Formula  Space group  Functional  Electron mass (at 21° from the normal to the bc plane) [m_e]  Electron mass (at 2° from [10−1]) [m_e]  Electron mass (along b) [m_e]
MnPtSbO₆  No. 7  r²SCAN+U  0.96  1.6  3.1